DFT results

| Formula | Space group | Case | Method | Remark | Result |
|---|---|---|---|---|---|
| GaIn2ScN4 | C2/m | biaxial ε_∥ = +1.5%, (010) plane | PET-MAD-S 1.6 (machine-learned potential) | - | strain energy per atom 6.337 meV per atom; average in-plane stress (σ_xx + σ_yy)/2 (tensile > 0) 5.739 GPa |
| Mo6Ta | R-3m | biaxial ε_∥ = -1%, (0001) plane | MACE-MPA-0 (machine-learned potential) | - | strain energy per atom 3.801 meV per atom; average in-plane stress (σ_xx + σ_yy)/2 (tensile > 0) -3.879 GPa |
| zinc-blende GaN | F-43m | +1.2% biaxial strain in the (110) plane | PBEsol+D3(BJ) | - | strain energy per atom 4.131 meV per atom; average in-plane stress (σ_xx + σ_yy)/2 (tensile > 0) 4.870 GPa |
| CsLiZnF6 | P312 | +4.5% shear strain between [11-20] and [1-100] | hybrid DFT (HSE06) | - | strain energy per atom -26.56 meV per atom; shear stress -0.165 GPa |
| Al4NP2Sb | P-4m2 | under biaxial strain of +1.6% in the (110) plane, other dimensions fixed | DFT-PBEsol | - | strain energy per atom 5.826 meV per atom; average in-plane stress (σ_xx + σ_yy)/2 (tensile > 0) 2.974 GPa |
| ZnMgO2 | R-3m | [0001]–[11-20] shear strain: +3.6% | DFT (r2SCAN) | - | strain energy per atom 2.917 meV per atom; shear stress 2.749 GPa |
| Sr2TeBr2 | R-3m | +2.25% strain applied along the [0001] axis | r2SCAN+D3(BJ) | - | strain energy per atom 0.848 meV per atom; uniaxial stress (tension positive) 0.317 GPa |
| Ga5N3As2 | R3m | biaxial ε_∥ = +1%, (10-10) plane | hybrid DFT (HSE06) | - | strain energy per atom 2.195 meV per atom; average in-plane stress (σ_xx + σ_yy)/2 (tensile > 0) 2.448 GPa |
| BaLaCuO4 | I4mm | +3% biaxial strain in the (001) plane | MACE-MPA-0 (machine-learned potential) | - | strain energy per atom 8.508 meV per atom; average in-plane stress (σ_xx + σ_yy)/2 (tensile > 0) 3.090 GPa |
| ZnMg3O4 | Pm-3m | biaxial ε_∥ = +1%, (001) plane | DFT-PBEsol | - | strain energy per atom 1.618 meV per atom; average in-plane stress (σ_xx + σ_yy)/2 (tensile > 0) 2.949 GPa |
| PbCdF6 | R-3 | biaxial ε_∥ = +3%, (0001) plane | DFT (r2SCAN) | - | strain energy per atom 1.148 meV per atom; average in-plane stress (σ_xx + σ_yy)/2 (tensile > 0) 0.347 GPa |
| sphalerite-type CdSe | - | biaxial ε_∥ = +1%, (110) plane | bond-order (force field) | - | strain energy per atom 1.531 meV per atom; average in-plane stress (σ_xx + σ_yy)/2 (tensile > 0) 0.859 GPa |
| BiSb3O8 | C2 | biaxial ε_∥ = +2%, (001) plane | PET-OMAD-S (machine-learned potential) | - | strain energy per atom 6.858 meV per atom; average in-plane stress (σ_xx + σ_yy)/2 (tensile > 0) 4.171 GPa |
| cubic MgO2 | - | biaxial ε_∥ = -0.5%, (001) plane | DFT-PBEsol | - | strain energy per atom 0.553 meV per atom; average in-plane stress (σ_xx + σ_yy)/2 (tensile > 0) -1.478 GPa |
| Sr2CN2F2 | P-3m1 | +0.5% strain applied along the [1-100] axis | SevenNet-l3i5 (machine-learned potential) | - | strain energy per atom 0.088 meV per atom; uniaxial stress (tension positive) 0.326 GPa |
| VTlCs2Se4 | I-42m | -2.25% strain along [110], no Poisson relaxation | DFT (r2SCAN) | - | strain energy per atom 1.274 meV per atom; uniaxial stress (tension positive) -0.516 GPa |
| AlGa3N3As | P3m1 | [1-100]–[11-20] shear strain: +3.6% | DFT (r2SCAN) | doubtful | strain energy per atom 3.583 meV per atom |
| GeSi3 | P3m1 | biaxial ε_∥ = +2.4%, (0001) plane | GFN1-xTB (tight binding) | - | strain energy per atom 13.28 meV per atom; average in-plane stress (σ_xx + σ_yy)/2 (tensile > 0) 3.743 GPa |
| Al2NP | R3m | biaxial ε_∥ = -3.6%, (0001) plane | HSE06+D3(BJ) | - | strain energy per atom 32.11 meV per atom; average in-plane stress (σ_xx + σ_yy)/2 (tensile > 0) -11.13 GPa |
| ZnNb2C | P6_3/mmc | biaxial ε_∥ = +1%, (10-10) plane | PET-OMat-S (machine-learned potential) | - | strain energy per atom 2.379 meV per atom; average in-plane stress (σ_xx + σ_yy)/2 (tensile > 0) 2.502 GPa |
| Cs2GeP2 | Ibam | biaxial ε_∥ = -2.4%, (100) plane | DFT-PBEsol | - | strain energy per atom 6.758 meV per atom; average in-plane stress (σ_xx + σ_yy)/2 (tensile > 0) -1.386 GPa |
| CuCoWTi | Pmmm | +2% strain along [001], no Poisson relaxation | MACE-MPA-0 (machine-learned potential) | - | strain energy per atom 4.710 meV per atom; uniaxial stress (tension positive) 5.487 GPa |
| SnGe3Si6 | Imm2 | -1.5% biaxial strain in the (100) plane | GFN1-xTB (tight binding) | - | strain energy per atom 4.891 meV per atom; average in-plane stress (σ_xx + σ_yy)/2 (tensile > 0) -2.207 GPa |
| delafossite PdCoO2 | R-3m | -0.75% uniaxial strain along [1-100] | MACE-MPA-0 (machine-learned potential) | - | strain energy per atom 0.251 meV per atom; uniaxial stress (tension positive) -0.999 GPa |